First-principles data

| Compound | Space group | Functional | Calculated electronic band gap [eV] |
|---|---|---|---|
| CaSnHf2O6 | Amm2 | DFT (PBE) | 2.89 |